crystal	symmetry	system	functional	redness a* less yellowness b*
CuZr<sub>2</sub>GeSi<sub>3</sub>	Cmcm	-	r2SCAN	-2.1
BiNb<sub>5</sub>	P4<sub>2</sub>/mmc	-	r2SCAN	-1.7
Re<sub>4</sub>PrSi<sub>2</sub>	Cmmm	wavelength: 633, thickness: 10	PBEsol	7.2
Fe5Ni3	Cmmm	-	r2SCAN	-0.9
GaLa<sub>5</sub>Te<sub>4</sub>	I4/m	-	r²SCAN+rVV10	-7.7
Sc2In2Se	R-3m	-	r2SCAN	-2.6
ZrScN	P-6m2	-	r2SCAN	-5.8
Sc<sub>5</sub>Si<sub>6</sub>	Cmmm	-	r2SCAN	-4.0
Sc4GeSe3	C2/m	-	r2SCAN	-8.3
La4InSb2	I-42d	-	r²SCAN+rVV10	-5.9